Simulation summary

Crystal & Space group & System & Functional & Result \\
\hline
Ba3SrIn4O10 & P1, No. 1 & - & DFT (PBE) & ΔH_f -2.1 eV atom⁻¹ \\
KSb2 & C2/m & Sr substituting for K, 16.7% Sr & r2SCAN meta-GGA & lattice parameter a 13.22 angstrom; cell length b 4.229 angstrom; lattice parameter c 8.400 angstrom; avg. dopant–NN distance (11 neighbors) 3.814 angstrom; change in average atomic volume -2.388 % \\
CdHgSSe & R3m & (11-20) surface, 6.3 Å film & DFT (PBE) & surface formation energy 0.3 J m⁻² \\
Sn6C5Ge & P3m1, No. 156 & Al_Sn (site 2 of 6), 1 in every 18 substituted & PET-OMat-S (machine-learned potential) & ΔE_sub -1.5 eV \\